Q: What does hybrid DFT (HSE06) give for rhombohedral perovskite cesium trichlorogermanate?
A: The lattice parameter of the cubic structure calculated with HSE06 is 5.309 Å, the lowest polar phonon frequency (HSE06) is -163 cm⁻¹, negative if imaginary, the largest energy gain from a polar distortion in HSE06 is 199.4 meV per formula unit, the spontaneous polarisation Ps at the polar minimum in HSE06 is 33.5 μC/cm² and the dynamical charge of the polar mode calculated with the HSE06 hybrid functional is 6.79 e.